Simulation summary

Calculations on In1 N1 Ni3 (space group #221) with r2SCAN+rVV10 yield a net moment of 0.00 μB/atom. Calculations on Ge10 Rb1 Te2 Y12 (space group #65) with DFT-r2SCAN yield a net moment of 0.00 μB/atom. Calculations on Bi1 Sc1 Te3 (space group #160) with r2SCAN+rVV10 yield a net moment of 0.00 μB/atom. With DFT-r2SCAN, we obtain for Au2 Pt1 Zr1 (space group #59) a net moment of 0.00 μB/atom.